{"formula": "Pd₈In", "sg": "I4/mmm", "xc": "r²SCAN", "bulk modulus [GPa]": 176}
{"formula": "PbC₄N₆", "sg": "Pnma", "xc": "r²SCAN", "electron m* (∥ b) [m_0]": 1.6, "electron effective mass me* along the a direction [m_0]": 16}
{"formula": "MoPt3", "sg": "Pmmn", "xc": "r²SCAN", "ε″ (interband, 0.5 eV)": 58, "ε″ (interband, 0.75 eV)": 56, "ε″ (interband, 1 eV)": 57, "ε″ (interband, 1.25 eV)": 51, "ε″ (interband, 1.5 eV)": 51, "ε″ (interband, 2 eV)": 47}
{"formula": "Ba2GaBiSb", "sg": "Pmmn", "xc": "r2SCAN+rVV10", "450 nm reflectance [%]": 34, "550 nm reflectance [%]": 34, "633 nm reflectance [%]": 37, "650 nm reflectance [%]": 37}
{"formula": "CsBiCo2Cl8", "sg": "R-3", "xc": "r2SCAN+U+rVV10", "mean local plus induced spin moment per Co atom [μB]": 3}
{"formula": "SrAg₂MnS₄", "sg": "I4̄2m", "xc": "r²SCAN", "net magnetization [μB/atom]": 0.41}
{"formula": "Ti6ZnGa2", "sg": "C2/m", "xc": "r²SCAN", "ε″ (interband, 0.5 eV)": 57, "ε″ (interband, 0.75 eV)": 45, "ε″ (interband, 1 eV)": 32, "ε″ (interband, 1.25 eV)": 25, "ε″ (interband, 1.5 eV)": 25, "ε″ (interband, 2 eV)": 25}
{"formula": "CuAu₃Ge", "sg": "P2₁/m", "xc": "r²SCAN", "magnitude of CQ(Ge) [MHz]": 15.2, "Ge NQR frequency ν_NQR (highest line) [MHz]": 2.43}
{"formula": "Y₂Ir₄ZnGa₃", "sg": "P4̄m2", "xc": "r²SCAN", "ΔEf [eV per atom]": -0.75}
{"formula": "Sc₄Ni₂RuIn", "sg": "R3̄m", "xc": "r²SCAN", "average Bader charge of Sc [e]": 1.48, "average Bader charge of Ni [e]": -1.30, "average Bader charge of Ru [e]": -2.03, "average Bader charge of In [e]": -1.28}
{"formula": "Dy2ZrS5", "sg": "Pnma", "xc": "r²SCAN", "single-crystal elastic constant C11 [GPa]": 133, "single-crystal elastic constant C12 [GPa]": 69.6, "single-crystal elastic constant C13 [GPa]": 56.8, "single-crystal elastic constant C22 [GPa]": 175, "single-crystal elastic constant C23 [GPa]": 59.4, "single-crystal elastic constant C33 [GPa]": 155}
{"formula": "La₄Sn₂O", "sg": "P2₁/m", "xc": "r²SCAN", "bulk modulus [GPa]": 48}
{"formula": "BaCu2H4", "sg": "Cc", "xc": "HSE06", "theoretical energy band gap [eV]": 2.20}
{"formula": "Cs₂SnTeS₂", "sg": "C2/m", "xc": "r2SCAN+rVV10", "minimum Sn–S interatomic distance [Å]": 2.34, "minimum Sn–Te interatomic distance [Å]": 2.68, "minimum Cs–S interatomic distance [Å]": 3.38}
{"formula": "CsBaAs3", "sg": "C2/m", "xc": "r2SCAN+rVV10 shifted to the HSE06 gap", "refractive index for 589 nm light polarised parallel to the a-axis": 2.62, "refractive index at 589 nm normal to the ab plane": 3.15, "b-axis refractive index at 589 nm": 3.20}
{"formula": "Gd3MnGaS7", "sg": "P63", "xc": "HSE06", "theoretical lowest direct bandgap [eV]": 2.87}
{"formula": "La₃YTi₄O₁₄", "sg": "R3̄m", "xc": "HSE06", "theoretical energy band gap [eV]": 4.48}
{"formula": "Ca₂Zn₆Si₃", "sg": "P6̄2m", "xc": "r²SCAN", "mean Bader basin volume V_Bader of Ca [Å^3]": 13.9, "mean Bader basin volume V_Bader of Zn [Å^3]": 16.7, "mean Bader basin volume V_Bader of Si [Å^3]": 23.2}
{"formula": "Ce₂SiO₄Te", "sg": "Pbcm", "xc": "HSE06", "max abs(m) in Ce atomic spheres [μB]": 0.96}
{"formula": "MnCo₅", "sg": "P6̄2m", "xc": "r²SCAN", "unscreened Drude plasma energy [eV]": 6.11, "minimum unscreened plasma energy over polarizations [eV]": 5.89, "plasmonic quality factor −ε1/ε2 at 633 nm": 0.30, "total solar absorptance of an opaque surface [%]": 32, "daylight transmittance of a 10 nm film [%]": 16, "⟨ε2^inter⟩ (800–2500 nm)": 38}
{"formula": "antiperovskite Ca₃PbO", "xc": "r²SCAN", "E_hull [meV per atom]": 0.0, "cohesive energy per atom [eV per atom]": 4.15, "calculated density [g/cm³]": 5.04, "ΔEf with SOC [eV per atom]": -1.772}
{"formula": "KTiF₄", "sg": "Pnma", "xc": "r2SCAN+U", "theoretical lowest direct bandgap [eV]": 2.24}
{"formula": "Cs₂CaThTe₄", "sg": "P2/m", "xc": "r2SCAN+rVV10 shifted to the HSE06 gap", "index of refraction at 589 nm for light polarized 33° from the c-axis": 2.55, "RI at 589 nm (vibration direction 16° from a)": 2.73, "b-axis refractive index at 589 nm": 2.74}
{"formula": "AgRuO₃", "sg": "R3̄c", "xc": "r²SCAN", "minimum Ru–O interatomic distance [Å]": 1.94, "minimum Ag–O interatomic distance [Å]": 2.31}
{"formula": "Ba₂Cu₂CmNbO₈", "sg": "P4/mmm", "xc": "r2SCAN+U", "atomic volume [Å^3/atom]": 13.4}
{"formula": "Cu₂PtGa", "sg": "P4/mmm", "xc": "r²SCAN", "density of states at the Fermi energy including spin-orbit interaction [per eV per atom]": 0.42}
{"formula": "C14H20O2", "sg": "P21/c", "xc": "HSE06", "theoretical energy band gap [eV]": 2.97}
{"formula": "Sr₃LaNb₃O₁₂", "sg": "R3", "xc": "r²SCAN", "mh (∥ ab) [m_0]": 3.9, "effective mass of holes in the c direction [m_0]": 5.3}
{"formula": "Hf₄Ni₂SbP", "sg": "Pm", "xc": "r²SCAN", "density of states at the Fermi energy including spin-orbit interaction [per eV per atom]": 0.61}
{"formula": "Cs₄InBr₅", "sg": "I4", "xc": "r2SCAN+rVV10", "effective mass of electrons [m_0]": 0.72}
{"formula": "Ti2O(PO4)2·2H2O", "sg": "P-1", "xc": "r²SCAN", "effective mass of electrons [m_0]": 10.00}
{"formula": "CrPd₂Cu", "sg": "P4/mmm", "xc": "r²SCAN", "ΔEf [eV per atom]": -0.14}